With PET-OMAD-S (machine-learned potential), we obtain for Ti6PdAu (Pm-3) a bulk modulus of 134 GPa.
Calculations on PdPtS₂ (I4₁22) with DFT-LDA yield a bulk modulus of 140 GPa.
Calculations on Y₆Al₂N (Fm-3m) with SevenNet-l3i5 (machine-learned potential) yield a bulk modulus of 79 GPa.
With PET-OMat-S (machine-learned potential), we obtain for Nb₆PtGa (Pm-3) a bulk modulus of 165 GPa.